First-principles data

r2SCAN meta-GGA run on monoclinic HfO₂ [P2₁/c], As_O defect, on the O site with 3 Hf neighbours at a mean 2.08 Å, net spin 0 μB at charge +3 and 1 μB at charge +2, in a metastable form at charge +3 (remark: it has rearranged away from the named sites; one charge is never the lowest (negative U)) finished: configuration coordinate displacement ΔQ for the +3/+2 transition = 5.67 amu^½ Å, largest shift in atomic position between the relaxed +3 and +2 charge states = 0.48 Å
r²SCAN+rVV10 run on In3AlAs4 [P-43m], interstitial Mo, an ordered alloy (remark: this charge state isn't settled) finished: QTAIM charge of the Mo atom with the defect in the +1 charge state = 0.46 e
ωB97M-V without VV10//ωB97X-D3(BJ) run on gaseous IrCp(C2H4), name: (cyclopentadienyl)(ethylene)iridium (remark: not checked against measurements) finished: mean static electronic polarizability volume α′ = 16.9 Å3
HSE06 on r²SCAN geometries run on amorphous Ga-Zn-O with Ga:Zn = 1:2, O atom (bonded to 1 Ga and 2 Zn; to 1 Ga and 3 Zn without the defect; 3.97 Å from the defect) at an O vacancy holding two H (charge 0; as two H on metals; the missing O was bonded to 2 Ga and 1 Zn; nearest metals Ga at 1.8 Å, Zn at 2.0 Å, Zn at 2.5 Å, Zn at 2.6 Å and Zn at 3.5 Å) (remark: such values missed their lab check; a learned potential made the glass; includes a lasting rearrangement of the glass) finished: NQCC C_Q for ¹⁷O = 4.62 MHz
ωB97M-V//ωB97X-D3(BJ) run on gaseous Cu(CO), name: carbonylcopper finished: ΔE for cation relaxation from the neutral equilibrium structure = -0.29 eV
PBE0-D3(BJ)//ωB97X-D3(BJ) run on gas-phase dissociative electron attachment e⁻ + SiH2(iPr) → SiH(iPr) + H⁻ (remark: not checked against measurements) finished: 0 K thermochemical threshold energy = 2.31 eV
r²SCAN ΔSCF on r²SCAN+rVV10 geometries run on clean β-Si₃N₄(0001) slab, surface N atom (bonded to 3 Si; 1.7 Å below the surface's top heavy atom; N-Si 1.70 to 1.75 Å; one of 9 alike) (remark: its lab check passed, but had no case like this; the surface is metastable, as it has a lower form) finished: nitrogen 1s ionisation energy referred to the vacuum level and calibrated against one measured line = 402.98 eV
rev-vdW-DF2 run on clean Cu(111), ordered monolayer of the thiol C11H22S (R-SH → RS* + ½ H2, R = undec-10-enyl), 4.55 molecules per nm², 1 per cell (remark: this kind of calculation missed its lab check; without the metal adatoms that real thiolates bind; such tilts were far too large) finished: chain tilt θt away from the perpendicular to the surface = 37 deg
DFT-LDA run on anatase-type TiO₂, (001) film strained 50% of the way to the lattice of CaRuO3, space group I41/amd, the ideal anatase cell's axes a ≤ b, single domain at 0 K and fixed strain (remark: the same calculation in r2SCAN+rVV10 missed its lab check) finished: average static dielectric constant = 47.8, out-of-plane static dielectric constant = 27.4, static dielectric constant along a = 58.0, static relative permittivity along the b axis = 58.0, static relative permittivity along the c axis = 27.4
HSE06 (relaxed in HSE06) run on an O vacancy in amorphous In-Ga-Zn oxide (In:Ga:Zn = 2:3:1), 174-atom sample no. 2 (remark: a learned potential made the glass; not checked against measurements; corrected for the glass's own relaxation) finished: effective long-range hopping barrier with the deepest site as energy zero, charge +2 = 1.88 eV
harmonic transition-state theory on r²SCAN+rVV10//rev-vdW-DF2 run on O₂* -> 2 O* on Si-terminated NbSi₂(10-12) (remark: the same calculation in rev-vdW-DF2 missed its lab check on barriers; the surface itself rearranges; it probably has a faster way to split; no saddle, as the path falls straight to the products) finished: log10 of the backward rate constant in site⁻¹ s⁻¹ at 300 °C and unit coverages = -33.5
ωB97M-V//ωB97X-D3(BJ) run on gas-phase formation of Rh(CH₃O)Cl₂ and HCl from RhCl₃ and CH₃OH by protonolysis (remark: this method missed its lab check on transition metals' reaction enthalpies; a ground state's spin is unsure) finished: enthalpy of reaction at 298 K = 16.9 kJ/mol, free enthalpy of reaction ΔrG at 100 °C and 1 bar = 22.5 kJ/mol, free enthalpy of reaction ΔrG at 200 °C and 1 bar = 24.1 kJ/mol, free enthalpy of reaction ΔrG at 300 °C and 1 bar = 25.6 kJ/mol, free enthalpy of reaction ΔrG at 400 °C and 1 bar = 27.1 kJ/mol
B2GP-PLYP-D3(BJ)//ωB97X-D3(BJ) run on the gas-phase ion-pair formation e⁻ + IrF(CO)2 → IrF(CO)⁻ + CO⁺ + e⁻ (remark: not checked against measurements) finished: 0 K thermochemical threshold energy = 13.55 eV
r²SCAN ΔSCF on r²SCAN+rVV10 geometries run on clean NiSi(010) slab (Miller indices referred to the Pnma cell with b shortest), surface Si atom (bonded to 4 Ni and Si, and to I of the adsorbate; 0.1 Å above the adsorbate-free surface's top heavy atom) beside reacted SiH2I2 (split into SiH2 (on Ni and Si), I (on Ni) and I (on Si)), coverage 0.89 per nm² (remark: its lab check passed, but had no case like this; the thin slab distorts; the surface is metastable, as it has a lower form; other products may be lower) finished: Si 2p3/2 BE (vs. EF, one-point calibration to experiment) = 99.67 eV, ΔBE(Si 2p3/2) vs. the substrate peak = 0.10 eV, initial-state term of ΔEB(Si 2p3/2) relative to the substrate line = 0.12 eV, Si 2p3/2 final-state shift vs. the substrate line = -0.02 eV
LAK on r²SCAN geometries run on amorphous InGaZnO4 (cooled at 3 K/ps), O atom (bonded to 1 In, 1 Ga and 1 Zn; 2.49 Å from the defect) at an O vacancy (charge +2; the missing O was bonded to 1 In, 1 Ga and 2 Zn; nearest metals Zn at 2.2 Å, In at 2.5 Å, Ga at 2.7 Å, Zn at 3.0 Å and In at 3.5 Å) (remark: such values missed their lab check; a learned potential made the glass; includes a lasting rearrangement of the glass) finished: NQCC C_Q for ¹⁷O = 5.03 MHz
rev-vdW-DF2 on r²SCAN+rVV10 geometries run on SnO₂ with an amorphous structure, reaction Sn-O + HF → Sn-F + H-O of one molecule with one Sn-O bond, at one 2.05 Å bond picked for a low transition state, with the attacked Sn bonded to 5 O, and the leaving O to 3 Sn at angles of 106° and 126° to the bond (remark: the same calculation in r2SCAN+rVV10 missed its lab check on reaction energies; a learned potential made the glass; other bonds change too; the search is unsure in glasses with a metal; the molecule falls apart with no barrier; the attacked bond doesn't fully break) finished: reaction energy relative to the gas-phase molecule and the pristine glass (negative = exothermic) = -0.68 eV
ωB97X-D3(BJ) run on gaseous CH2FCH2, name: 2-fluoroethyl radical finished: carbon–carbon distance = 1.478 Å, shortest C–H bond distance = 1.082 Å, maximum C–H bond length = 1.101 Å, length of the C–F bond = 1.395 Å
ωB97X-D3(BJ) run on gaseous SeOCl2⁺, doublet, cation of: dichlorooxoselenium finished: harmonic normal-mode frequency no. 1 of 6 counted from the lowest = 178 cm⁻¹, harmonic normal-mode frequency no. 2 of 6 counted from the lowest = 180 cm⁻¹, harmonic normal-mode frequency no. 3 of 6 counted from the lowest = 215 cm⁻¹, harmonic normal-mode frequency no. 4 of 6 counted from the lowest = 467 cm⁻¹, harmonic normal-mode frequency no. 5 of 6 counted from the lowest = 468 cm⁻¹, harmonic normal-mode frequency no. 6 of 6 counted from the lowest = 676 cm⁻¹
r²SCAN+rVV10 run on tetragonal (P42/nmc) ZrO2 with Ce on 6.25% of the cation sites, clamped to the polar phase's (001) plane at +1% biaxial strain, in its own lowest orientation, one quasi-random Zr30Ce2O64 cell (remark: not checked against measurements) finished: average ion-clamped dielectric constant ε∞ = 5.18
TASK on r²SCAN geometries run on InGaZnO₄:Sn (R3m, 11.1% substitution on the Ga site, [Sn] = 1.4×10²¹ cm⁻³), crystal with Ga and Zn in separate layers, periodic array of neutral dopants, at the undoped r2SCAN lattice, no spin-orbit coupling (remark: not checked against measurements) finished: Fermi level relative to the conduction band minimum of the undoped host at the same electron concentration with a jellium background = 1.262 eV
r2SCAN meta-GGA run on B₄C [Cm], Feᵢ defect (remark: a lower state may be missing) finished: unpaired electron number in the q = +1 state = 3, unpaired electron number in the q = 0 state = 2, unpaired electron number in the q = -1 state = 1, unpaired electron number in the q = -2 state = 0.0, m_loc(Fe), q = +1, PAW-sphere projection = 2.19 Bohr magnetons, m_loc(Fe), q = 0, PAW-sphere projection = 1.58 Bohr magnetons
HSE06 on r²SCAN+rVV10 geometries run on dual cation-doped m-HfO₂ (P21/c) with Al on 3.12% and Sc on 3.12% of cation sites and charge-compensating vacancies on 1.56% of O sites, stress-free, one quasi-random Hf30AlScO63 cell (remark: not checked against measurements) finished: shift of the highest occupied level from its position in the polar Pca2_1 phase, using anion alignment = 0.03 eV, CBM relative to the polar Pca21 phase's CBM, anion-aligned = 0.14 eV
r²SCAN+rVV10//rev-vdW-DF2 run on the reaction CH2C(CH2)CH2O* → tmm* + O* on Ru(0001), tmm: trimethylenemethane (remark: not checked against measurements) finished: reaction energy with each species adsorbed separately = -1.27 eV
r2SCAN meta-GGA run on N3≡Si• dangling bond near the Si₃N₄/GaN polar-face interfaces, 1.0 Å into the amorphous Si3N4 from interface 2, the N face, (000-1), of GaN against Si3N4, total charge 0, reaction: Si• + H2 → Si-H + H (remark: one path at one site in one model; the products have a lower arrangement; not checked against measurements) finished: relative energy of the final state (zero: separated neutral dangling bond and H₂ gas molecule) = 0.55 eV
DFT (PBEsol) run on NiHf₅Sb₃ [P6₃/mcm], r2SCAN structure finished: Fermi velocity averaged over the Fermi surface = 3.78 ×10⁵ m/s
DFT-LDA run on tetragonal polymorph of HfO₂ (P42/nmc) with 6.25% of its cation sites taken by Y and 6.25% by Ta, clamped to the polar phase's (001) plane at 0% biaxial strain, in its own lowest orientation, one quasi-random Hf28Y2Ta2O64 cell (remark: not checked against measurements; the tetragonal cell is distorted, and is tetragonal only on average) finished: shortest axis of the pseudocubic unit cell = 4.989 Å, bpc (apc ≤ bpc ≤ cpc) = 5.024 Å, longest pseudocubic lattice constant = 5.189 Å
r²SCAN+rVV10 run on HCHO adsorbate on a distorted, bare cubic TaN(100) slab, coverage 0.65 per nm², intact (remark: the thin slab distorts; the surface is metastable, as it has a lower form) finished: closest bonding distance of adsorbate C to surface Ta = 2.26 Å, closest bonding distance of adsorbate O to surface Ta = 1.91 Å, largest Δr(C–O) upon adsorption = 0.262 Å, largest Δr(C–H) upon adsorption = -0.011 Å
r²SCAN-D4//ωB97X-D3(BJ) run on the gas-phase dissociation VO2(OH) → VO2 + OH (remark: not checked against measurements) finished: ΔE_diss(0 K) = 4.73 eV
DD-PBE0 on r²SCAN geometries run on Li interstitial in a-ZrO₂, charge +1, mean over cells (remark: not checked against measurements; a learned potential made the glass) finished: migration barrier over 10 Å from the lowest-energy site = 2.26 eV
r2SCAN meta-GGA run on ZB GaAs, Va_As-C_As complex, charge +2 (remark: such values missed their lab check; one k-point can split like atoms by about 0.3 eV) finished: As 3d binding energy shift relative to defect-free bulk in the initial-state approximation (single atom 3.4 Å from the defect centre) = 0.52 eV, As 3d ΔBE (initial state, defective minus perfect crystal, 2-atom average at 4.4 Å from the defect center) = 0.27 eV, As 3d ΔBE (initial state, defective minus perfect crystal, 4-atom average at 5.2 Å from the defect center) = 0.21 eV, As 3d ΔBE (initial state, defective minus perfect crystal, 3-atom average at 5.4 Å from the defect center) = 0.60 eV, As 3d binding energy shift relative to defect-free bulk in the initial-state approximation (single atom 5.9 Å from the defect centre) = 0.19 eV, As 3d binding energy shift relative to defect-free bulk in the initial-state approximation (single atom 6.1 Å from the defect centre) = 0.59 eV
HISS run on O_i defect in amorphous In-Zn oxide, cation ratio In:Zn = 5:1, at a site where it rests at charge 0 as a peroxide ion, with O bonded to In at 2.12 Å, In at 2.19 Å, and O bonded to In at 2.18 Å, In at 2.42 Å (remark: a learned potential made the glass; not checked against measurements, and a related check on crystals missed; a single hole may be bound too weakly; one site in one model) finished: (0/-1) charge transition level below the CBM = -0.13 eV, (-1/-2) charge transition level below the CBM = 1.27 eV, (0/-1) charge transition level above the VBM = 3.00 eV, (-1/-2) charge transition level above the VBM = 1.60 eV
ωB97X-D3(BJ) run on gaseous WCp(CO)2(NO)⁺, doublet, cation of: dicarbonyl(cyclopentadienyl)(nitrosyl)tungsten finished: Hirshfeld charge on W = 0.35 e, Cp ligand charge (Hirshfeld) = 0.35 e, Hirshfeld charge q(CO) of each carbonyl ligand = 0.16 e, Hirshfeld charge on the nitrosyl ligand = -0.01 e, unpaired spin population on tungsten from Hirshfeld analysis = 0.75, Hirshfeld spin population on the Cp ligand = 0.09